1. Ti₄CoPd (space group P4/mmm), neutral missing Co atom, 24-atom cell, μ_i = μ_i(pure element): r2SCAN energy of formation 2.01 eV
2. BaPbHgO₂Br₂ (space group Cm), neutral missing Pb atom, 28-atom cell, μ_i = μ_i(pure element): HSE06 energy of formation 4.84 eV
3. Ni₄AlGe (space group Pmc2₁), neutral Al-on-Ge antisite, 24-atom cell, μ_i = μ_i(pure element): r2SCAN energy of formation -0.65 eV
4. KMgAgS₂ (space group P2/c), neutral O interstitial, 40-atom cell, μ_i = μ_i(pure element): r2SCAN energy of formation -1.00 eV
5. Mg2Pd9In (space group P4/mmm), neutral In-on-Pd antisite (site 4 of 4), 24-atom cell, from the pure elements: r²SCAN+SOC (remark: doubtful: it includes the strain energy of another functional's geometry) energy of formation -0.98 eV
6. Fr2CuF6 (space group Fm-3m), neutral H interstitial, 36-atom cell, from the pure elements: PBEsol (remark: doubtful: the cell isn't fully relaxed) energy of formation 1.82 eV
7. ordered ZrSnS₃.₅Se₀.₅ (space group Pm), neutral Zr self-interstitial, 24-atom cell, μ_i = μ_i(pure element): TPSS (remark: doubtful: it includes the strain energy of another functional's geometry) energy of formation -3.25 eV
8. AgCu₇ (space group Cmmm), neutral C interstitial, 32-site supercell, μ_Cu at the Cu-rich limit: PET-MAD-S 1.6 (machine-learned potential) energy of formation 2.08 eV
9. In5GaN5Sb (space group P3m1), neutral N vacancy (site 2 of 5), 36-atom cell, from the pure elements: WC (remark: doubtful: it includes the strain energy of another functional's geometry) energy of formation 1.69 eV
10. Zr₂Sn₂PtS₁₀ (space group P3m1), neutral missing S atom (site 7 of 10), 45-atom cell, μ_i = μ_i(pure element): PET-OMat-S+D3(BJ) (machine-learned potential) energy of formation 1.77 eV
11. CuZnCr₄S₈ (space group I4̄m2), neutral S-on-Cr antisite, 28-atom cell, μ_i = μ_i(pure element): PET-OMat-S (machine-learned potential) energy of formation 3.27 eV
12. In5Al3PSb7 (space group Pm), neutral In vacancy (site 4 of 5), 32-atom cell, from the pure elements: vdW-DF2 (remark: doubtful: it includes the strain energy of another functional's geometry) energy of formation 1.25 eV
13. Zr2NiS4 (space group Cm), neutral Zr vacancy (7-fold site), 35-atom cell, from the pure elements: GAM (remark: doubtful: it includes the strain energy of another functional's geometry) energy of formation 4.32 eV
14. ordered In₀.₈Ga₀.₂As (space group I4̄), neutral missing As atom (next to 4 In), 40-atom cell, μ_i = μ_i(pure element): PET-OMat-S (machine-learned potential) energy of formation 2.11 eV
15. La4Te3S (space group R-3m), neutral S vacancy, 32-atom cell, from the pure elements: PET-MAD-S 1.6 (machine-learned potential) energy of formation 5.24 eV
16. magnesium hafnate (space group R3̄), neutral missing Mg atom, 70-atom cell, μ_i = μ_i(pure element): SevenNet-0 (machine-learned potential) energy of formation 6.51 eV